Calculated properties

When a surface Ru atom (bonded to 6 Al and 4 Ru, and to C and O of the adsorbate; 0.1 Å above the adsorbate-free surface's top heavy atom) beside intact adsorbed HCHO on bare (110) face of RuAl (surface coverage 1.00 nm⁻²) is calculated with RPBE ΔSCF on r²SCAN+rVV10 geometries (remark: its lab check passed, but had no case like this), the Ru 3d5/2 BE shift from the substrate signal is 0.29 eV.